Calculated properties

| Compound | Space group | Case | Theory | Density of states within about 0.4 eV of the Fermi energy [states/eV per atom] |
|---|---|---|---|---|
| Ga$_{5}$CoY | P4/mmm | Pd replacing Co, 1 in 4 | r2SCAN+rVV10 | 0.297 |